HISS gives YSc3Ge8 (No. 21) a density of states within about 0.4 eV of the Fermi level of 0.315 states/eV per atom. HSE12s predicts that PdAu2Sn4 (No. 12) has a calculated band gap of 0.0 eV. hybrid DFT (HSE06) gives neutral magnesium on the arsenic site in MgPd2As (No. 62) (32-atom cell, chemical potentials of the pure elements) (remark: doubtful: it includes the strain energy of another functional's geometry) a defect formation energy of 0.5 eV. DFT (PBEsol) gives neutral carbon at an interstitial site in PtPd2Te6 (No. 164) (36-atom supercell) a density of states within about 0.4 eV of the Fermi level of 0.441 states/eV per atom. DFT (PBEsol) gives Mg3ZnCd2Se3Te3 (No. 8) a bulk modulus of 45 GPa. r2SCAN+SOC predicts that La2ZnSi (No. 11) has a density of states within about 0.2 eV of the Fermi level of 0.744 states/eV per atom. r2SCAN+SOC predicts that BaIn2Ga(010) surface (No. 38) (film 5.0 angstroms in thickness) has a density of states within about 0.2 eV of the Fermi level of 0.561 states/eV per atom. optB88-vdW predicts that substitutional rhenium on the tungsten site in UWC2 (No. 62) (x_Re = 25%) has a density of states within about 0.4 eV of the Fermi level of 1.089 states/eV per atom. MACE-MPA-0 (machine-learned potential) predicts that W2PdPt5 (No. 21) has a shear modulus (Hill average) of 111.5 GPa, a Young's modulus (Hill average) of 296.8 GPa, a highest zone-centre vibration of the computed cell of 193.2 cm⁻¹, an energy of mixing from WPd3 and WPt3 in the I4/mmm structure of -17.55 meV/atom, a Poisson's ratio (Hill average) of 0.331 and a longitudinal speed of sound in a polycrystal of 4.760 km/s. DFT (PBEsol) predicts that a neutral Co vacancy (site 1 of 4) in WCo4NiSi9 (R3m) (45-atom cell) has a density of states within about 0.4 eV of the Fermi level of 0.338 states/eV per atom. BEEF-vdW gives Mg2La3Au3Sn(010) surface (No. 38) (film 19.6 angstroms in thickness) a density of states within about 0.2 eV of the Fermi level of 0.773 states/eV per atom. DFT (r2SCAN) predicts that TiPt9Pd2 (No. 123) has a lattice constant a of 3.920 Å and a lattice constant c of 11.81 Å. rev-vdW-DF2 gives a nanosheet of ordered In0.5Ga0.5S0.5Se0.5 (No. 8) (3-layer) a mean electron mass of 0.39 m_e. HSE06+D3(BJ) predicts that substitutional iodine on the selenium site (site 1 of 3) in Sn2PtS3Se3 (No. 156) (on 1 of 12 sublattice sites) has a calculated gap between filled and empty levels of 0.000 eV. DFT (r2SCAN) predicts that MoMnCo2 (No. 123) (remark: doubtful) has a lattice constant a of 3.637 Å and a lattice constant c of 3.757 Å. PBEsol+DMFT predicts that substitutional antimony on the iron site in B2 CoFe (No. 221) (on 1 of 16 sublattice sites) has a largest lasting moment of a d shell in the paramagnet of 2.383 μB and a largest instantaneous moment of a d shell of 2.658 μB. DFT (PBEsol) predicts that a neutral barium-site vacancy in Ba2RuN2 (No. 139) (25-atom supercell) has a calculated widest gap near the Fermi level of 0.261 eV and a calculated gap between filled and empty levels of 0.000 eV. DFT (LDA) predicts that a nanosheet of SnGeSe3 (No. 14) (1-layer slab) has an electron affinity of 4.1 eV. TM predicts that substitutional selenium on the sulfur site in KInS (No. 63) (on 1 of 12 sublattice sites) (remark: doubtful: it includes the strain energy of another functional's geometry) has a substitution energy of 0.2 eV. HSEsol predicts that alpha-tungsten monoboride(100) surface (film 7.8 angstroms in thickness) has a work function of 4.7 eV. MS0 gives the (001) surface of LaRhBN (P4/nmm) (14.9 Å film) a work function of 1.7 eV. MACE-MPA-0 (machine-learned potential) gives substitutional calcium on the zinc site in CZTS (Cu2ZnSnS4) (No. 82) (on 1 of 4 sublattice sites) a substitution energy of -1.7 eV. DFT (r2SCAN) gives Cd3STe2 (No. 44) a lattice constant a of 4.479 Å, a lattice constant b of 13.46 Å and a lattice constant c of 6.296 Å. TASK gives ordered Hf0.75Ti0.25SSe (No. 6) a hole mass (harmonic mean over directions) of 0.322 m_e.